Calculated properties

Task: estimate the HSE06//r²SCAN+rVV10 result for the removal of one surface atom as CH4(g) on H-passivated 4H-SiC(0001̄), one H on each outermost C, after 8.1 H per nm² have been taken up (cell area 0.98 nm²) (remark: not checked against measurements; a rebuilt layer, which a real surface needn't reach; an upper bound; on the hexagonally stacked one of this polytype's two terraces).
Answer: removal energy of the most easily removed site found, with surface species providing any ligands 0.89 eV

Q: What does hybrid DFT (HSE06) give for a La–Nb defect pair (La_Hf–Nb_Hf) in monoclinic hafnium dioxide in P2₁/c (charge +2, spin 1, about C1 symmetry, nucleus: O with 3 Hf at 2.13 to 2.16 Å, 1 O at 2.36 Å and 1 La at 2.37 Å, 2.36 Å from the atom with the most spin)?
A: The ¹⁷O HFC principal value Aii (lowest in magnitude) is 1.59 MHz, the principal component of A(¹⁷O) with the second-largest magnitude is 1.77 MHz, the ¹⁷O principal hyperfine coupling constant (largest in magnitude) is -14.4 MHz and the core-polarization contribution to the ¹⁷O isotropic hyperfine coupling constant is 4.40 MHz.

Task: estimate the DFT (r2SCAN) result for an O atom (bonded to 1 In and 2 Ga at 1.82 to 2.13 Å) in amorphous In-Ga mixed oxide with a molar In-to-Ga ratio of 1:5 (melt-quench model no. 5, without defects) (remark: such values missed their lab check; a learned potential made the glass).
Answer: oxygen-17 quadrupolar coupling C_Q 6.45 MHz and asymmetry parameter η of the electric field gradient tensor 0.17

Q: What does PBE0-D3(BJ)/SMD//B3LYP-D4 give for the aqueous cleavage of the Si-Si bond of Si(OH)3-Si(OH)3 (a cluster model of silicon) by HF (3 further explicit waters, etchant at 1 mol/L, associative path) (remark: this method missed its lab check)?
A: The Gibbs free energy barrier at 25 °C (largest rise from the reactants or any preceding minimum) is 83.3 kJ mol⁻¹ and the base-10 logarithm of the per-bond Eyring rate in s⁻¹ at 25 °C and an etchant concentration of 1 mol L⁻¹ is -1.8.

Task: estimate the rev-vdW-DF2 result for a layer of atomic O on the Cu(100) surface (5.1 O atoms/nm²) (remark: this method missed its lab check on pure metals).
Answer: average adsorption energy per O atom relative to H₂O(g) − H₂(g), negative if exothermic 0.38 eV

Q: What does LAK on r²SCAN geometries give for a Ga atom (bonded to 4 O; 2.38 Å from the defect) at an O vacancy holding two H (charge +2; as one H on metal and a hydroxyl; the missing O was bonded to 2 Ga and 1 Zn; nearest metals Ga at 1.7 Å, Zn at 2.1 Å, Ga at 2.9 Å, Ga at 3.1 Å and Zn at 3.3 Å) in In-Ga-Zn oxide (amorphous, 1:2:1 metal atomic ratio) (remark: such values missed their lab check; a learned potential made the glass; includes a lasting rearrangement of the glass)?
A: The ⁷¹Ga quadrupolar coupling constant C_Q is -15.0 MHz.

Q: What does ωB97X-D3(BJ) give for the Rh(PF₃)₄ + NH₃ abstraction channel of the gas-phase RhH(PF₃)₄ + NH₂ reaction?
A: The Hirshfeld charge of Rh in the first product is -0.02 e, the length of the new nitrogen–hydrogen bond in the second reaction product is 1.01 angstrom, the Mayer bond index for the N-H bond formed in the second product is 1.00 and the Hirshfeld charge at the N center of the second product is -0.33 e.

Q: What does DFT (r2SCAN) give for an O atom (bonded to 2 In and 1 Zn; 3.82 Å from the defect) at an O vacancy holding one H (charge -1; as H on metal; the missing O was bonded to 4 In; nearest metals In at 2.0 Å, In at 2.2 Å, In at 2.3 Å, In at 2.4 Å and Zn at 3.3 Å) in amorphous In-Zn mixed oxide with a molar In-to-Zn ratio of 5:1 (remark: not checked against measurements; a learned potential made the glass; it may ionize in a larger cell; metals trap two of the electrons, and in HSE06 such forms are almost never as stable as charge +1; without the cell's charged background, about 0.2 eV higher per unit of positive charge; with the core hole its sign may differ)?
A: The O 1s binding energy shift without final-state effects, relative to the O average in the defect-free film is 0.21 eV and the ΔEB(O 1s, initial state) with respect to the same site in the defect-free cell is -0.18 eV.

Task: estimate the DFT (PBEsol) result for the band of the O-H stretch of OH bonded to Hf (the 3rd highest in wavenumber of 3 such; one mode per cell) at the reacting site before the step Hf-O-H* + Zr(NMe2)4 → Hf-O-Zr(NMe2)3* + HNMe2 (earlier: HfCl4 binds at O-H and loses Cl as HCl, then H2O replaces the grafted group's Cl with OH, releasing HCl (three times)) on α-cristobalite SiO₂(101) slab bearing 4.9 single silanols (≡Si-OH) per square nanometer of surface (simulation cell of 1.6 nm²).
Answer: average length of the stretching bonds 0.973 angstrom

Q: What does ωB97M-V//ωB97X-D3(BJ) give for the gas-phase ligand exchange ReF6 + BH3 → ReHF5 + BH2F (remark: not checked against measurements; strong spin-orbit coupling is left out)?
A: The relative enthalpy of the transition state at 298 K, doublet path, step 1/2, versus separated reactants is 29.6 kJ mol⁻¹.

Q: What does HSE06 on r²SCAN geometries give for a Zn atom (bonded to 4 O; 3.93 Å from the defect) at interstitial H (charge -1; as a hydroxyl; nearest metals Zn at 2.6 Å, Zn at 2.7 Å, Zn at 2.9 Å, Ga at 3.0 Å and In at 3.2 Å) in amorphous In-Ga-Zn oxide (In:Ga:Zn = 1:3:6) (remark: such values missed their lab check; a learned potential made the glass; it may ionize in a larger cell; metals trap two of the electrons, and in HSE06 such forms are almost never as stable as charge +1)?
A: The zinc-67 quadrupolar coupling C_Q is 29.9 MHz.

Task: estimate the ωB97X-D3(BJ) result for the product complex of the gas-phase ligand exchange Nb((CH3)3CN)(N(CH3)2)3 + SiH(CH3)3 → NbH((CH3)3CN)(N(CH3)2)2 + Si(CH3)3(N(CH3)2) (S = 0).
Answer: ΔS(298 K, 1 bar) relative to separated reactants -199.5 J/(mol K) and sum of Hirshfeld charges on the atoms of the first reactant 0.05 e

Q: What does harmonic transition-state theory on r²SCAN+rVV10//rev-vdW-DF2 give for the decomposition of surface-bound (CH₃)₃CNH₂ to surface-bound CH₃C(CH₂)(CH₃)NH₂ and H on Mo(110) with 5.3 coadsorbed I atoms per nm² (A = 1.12 nm²) (remark: the same calculation in rev-vdW-DF2 missed its lab check on clean surfaces' barriers; may be too fast, as any rise to the separated fragments isn't counted)?
A: The lg(k_fwd/s⁻¹) at 200 °C is 3.8, the lg(k_fwd/s⁻¹) at 300 °C is 5.3 and the lg(k_fwd/s⁻¹) at 400 °C is 6.3.

Q: What does r²SCAN ΔSCF give for a C–C defect pair (C_O–C_O) in baddeleyite (zirconium oxide) (charge 0, on the O site with 4 Zr at 2.15 to 2.27 Å and the O site with 3 Zr at 2.05 to 2.16 Å, atom: C with 1 C at 1.37 Å and 3 Zr at 2.19 to 2.42 Å, part of the defect) (remark: such values missed their lab check)?
A: The initial-state contribution to the C 1s core-level shift relative to interstitial C in charge state +4 is -7.74 eV.

Q: What does transition-state theory with Eckart tunneling on PW6B95-D3(BJ)//ωB97X-D3(BJ) give for the gas-phase oxidative addition Pt(acac)2 + CH3CH2I → Pt(C2H5)(acac)2I (acac: acetylacetonate) (remark: the same calculation in ωB97M-V missed its lab check on rates; may be far slower at low pressure; backside and radical paths weren't searched)?
A: The log₁₀ of the second-order rate constant (cm³ molecule⁻¹ s⁻¹) in the infinite-pressure limit at 100 °C is -38.0, the log₁₀ of the second-order rate constant (cm³ molecule⁻¹ s⁻¹) in the infinite-pressure limit at 200 °C is -33.0, the log₁₀ of the second-order rate constant (cm³ molecule⁻¹ s⁻¹) in the infinite-pressure limit at 300 °C is -29.7 and the log₁₀ of the second-order rate constant (cm³ molecule⁻¹ s⁻¹) in the infinite-pressure limit at 400 °C is -27.4.

Q: What does rev-vdW-DF2 give for the reaction AlCpI* → Al(Cp)* + I* on Al-terminated D023-ZrAl3(110) (remark: this method puts whole depositions too far uphill)?
A: The ΔrE for separately adsorbed species is -0.14 eV.